DFT results

Ra2TiO4 [P21/c] by r²SCAN => net magnetization 0.00 Bohr magnetons per atom
HfTa3B8 [No. 191] by r²SCAN => net magnetization 0.00 Bohr magnetons per atom
AuZn2 [No. 139] by r²SCAN => net magnetization 0.00 Bohr magnetons per atom
ordered Mg0.5Hg0.5As2 [No. 22] by r²SCAN => net magnetization 0.00 Bohr magnetons per atom
α-LiSiON by r²SCAN => net magnetization 0.00 Bohr magnetons per atom
TiCl2 [Cmcm] by r2SCAN+U+rVV10 (remark: the magnetic order is undecided) => net magnetization 0.00 Bohr magnetons per atom
ordered Cd0.1875Zn0.8125O [No. 25] by PBE0 => net magnetization 0.00 Bohr magnetons per atom
AlNb3O6 [No. 182] by HSE => net magnetization 0.00 Bohr magnetons per atom
SrCaV4O8 [C2] by r2SCAN+U => net magnetization 0.00 Bohr magnetons per atom
Cu2HfTa2WO11 [No. 15] by r2SCAN+U => net magnetization 0.00 Bohr magnetons per atom
InSbSe3 [Pnma] by HSE06+D3 => net magnetization 0.00 Bohr magnetons per atom
Ti4VN5 [I4/m] by r²SCAN => net magnetization 0.00 Bohr magnetons per atom